Calculated properties

Q: What does DFT-r2SCAN give for GaIn5As3Sb3 (space group #25)?
A: The formation energy is -0.29 eV per atom.

Task: estimate the SCAN+rVV10 result for In2La2ZnMg (space group #67) (remark: doubtful: it includes the strain energy of another functional's geometry).
Answer: formation energy -0.47 eV per atom

Q: What does DFT-HSE06 give for NiPdCo2Ru4 (space group #38) (remark: doubtful)?
A: The formation energy is 0.12 eV per atom.

Q: What does DFT-r2SCAN give for CdCa3O4 (space group #47)?
A: The formation energy is -2.76 eV per atom.

Q: What does DFT-PBEsol give for Ag3Pt4Ni (space group #156)?
A: The formation energy is 0.07 eV per atom.

Q: What does OFR2 give for Zr2Sn (space group Pnma)?
A: The formation energy is -0.53 eV per atom.

Task: estimate the MACE-MPA-0 (machine-learned potential) result for Sn2Cd2S3Se (space group Pmm2).
Answer: formation energy -0.39 eV per atom

Task: estimate the r²SCAN+D3(BJ) result for AlInTeSe2 (space group #8).
Answer: formation energy -0.69 eV per atom

Task: estimate the DFT-PBEsol result for ZrHf3O8 (space group #8).
Answer: formation energy -3.57 eV per atom

Q: What does DFT-HSE06 give for InBa2P2 (space group #36) (remark: doubtful: it includes the strain energy of another functional's geometry)?
A: The formation energy is -0.90 eV per atom.

Q: What does DFT (LDA) give for Cs2GeBr4 (space group #139) (remark: doubtful: it includes the strain energy of another functional's geometry)?
A: The formation energy is -1.58 eV per atom.

Q: What does MACE-MPA-0 (machine-learned potential) give for W8Ni (space group #139)?
A: The formation energy is 0.12 eV per atom.

Task: estimate the r²SCAN+rVV10 result for Mo2PtSe2Te4 (space group #187).
Answer: formation energy -0.17 eV per atom

Task: estimate the DFT-r2SCAN result for GaCu8Ge2 (space group #71).
Answer: formation energy 0.02 eV per atom

Task: estimate the PET-OMat-S (machine-learned potential) result for SnNi2Co (space group #123).
Answer: formation energy -0.06 eV per atom

Task: estimate the SevenNet-0 (machine-learned potential) result for NbZr4C3N2 (space group #166).
Answer: formation energy -1.19 eV per atom